Computed values

Compound & System & Theory & Remark & Binding energy E_b referenced to an isolated N atom, positive for a bound state, with the defect charge unchanged at 0 [eV] \\
\hline
an O vacancy with added N near the interface of amorphous Al2O3 on ZnO(11-20) & 0.5 Å into the amorphous Al2O3 from interface 1 & HISS & one site in one model; not checked against measurements & 5.94 \\